At the DFT (PBEsol) level, LiAgF4 (P2_1/c) (remark: doubtful) shows an electron band mass of 3.40 m_e.

At the DFT (PBEsol) level, Pb2AlNbO6 (Pmm2) (remark: doubtful) shows an electron band mass of 1.25 m_e.

According to DFT (PBEsol), SrZrO3 (Pm-3m) (same cell size and shape as SrTiO3) has an electron band mass of 0.42 m_e.

At the DFT (PBE) level, HfZrO4 (P-4m2) (+1.6% uniaxial strain along [110]) shows an electron band mass of 0.86 m_e.

At the r2SCAN meta-GGA level, HfSnS4 (Pc) shows an electron band mass of 0.61 m_e.

According to PW91, SrAl2B2O7 (R32) has an electron band mass of 0.54 m_e.

According to DFT (PBEsol), Li2TaNbO6 (R3) (-2.4% axial strain in the [11-20] direction) has an electron band mass of 1.00 m_e.

At the DFT (PBEsol) level, Ba2LaAg5Te6 (C2/m) shows an electron band mass of 0.50 m_e.